the transition state of the gas-phase ligand exchange MoI4 + BCl3 → MoClI3 + BCl2I, triplet path, step 2 of 2 / ωB97X-D3(BJ) / B-I distance (bond that the reaction forms): 2.19 Å / B-I Mayer bond order (bond that the reaction forms): 0.99